Computed values

With DFT-PBE, we obtain for an atomically thin sheet of VOBr a lattice parameter along the a axis of 3.441 Å, a b of 3.796 Å, a mean nearest-neighbour distance of 2.151 Å, a thickness between the outermost atoms of 5.446 Å, a min. V–1NN distance of 1.966 Å and a maximum distance from V to its first-shell neighbors of 2.125 Å. With PBE+D3(BJ), we obtain for hexagonal W3ZrS4Se4 [P-6m2] a lattice parameter along the a axis of 3.278 Å, a c of 25.04 Å, a calculated density of 7.745 g/cc, a mean nearest-neighbour distance of 2.512 Å, a min. W–1NN distance of 2.435 Å and a maximum distance from W to its first-shell neighbors of 2.535 Å.